First-principles data

1. GaAlPSb in R3m: PBEsol stiffness matrix element C13 33.37 GPa, stiffness matrix element C33 134.1 GPa, stiffness matrix element C44 31.81 GPa
2. GaAl<sub>6</sub>N<sub>7</sub> in R3m: PBEsol stiffness matrix element C13 82.87 GPa, stiffness matrix element C33 434.3 GPa, stiffness matrix element C44 100.9 GPa, Poisson's ratio (Voigt–Reuss–Hill average) 0.255, H<sub>V</sub> (empirical estimate) 17.69 GPa